Crystal, Symmetry, Case, Theory, Computed lowest direct bandgap [eV], measured
ScAlO3, R3m, +2% uniaxial strain along [11-20], GLLB-SC, 7.321, -
GeSi7, Amm2, -, PBE, 0.638, -
CaBe2CS, P3m1, -, PBE0@PBE, 3.863, -
tetragonal sodium silver chloride (NaAgCl2), "P4/mmm, no. 123", +1.6% (110) biaxial strain, r2SCAN, 3.953, -
AlAs, P63mc, on the lattice of AlP, LDA, 2.222, "unstrained AlAs (zincblende, F-43m): smallest direct gap = 3.14 eV (300 K, transmission)"
tetragonal SnSi2C3, "I-4m2, no. 119", -1.2% (001) biaxial strain, PBE+D3(BJ), 1.736, -
orthorhombic AlB3N4, "Pmm2, no. 25", 3 GPa, PBE0@PBE, 4.645, -
beta-Si3N4, P63/m, started as P63/m, PBEsol, 4.380, "Si3N4 (c (cubic), Fd-3m): band gap = 4.8 eV"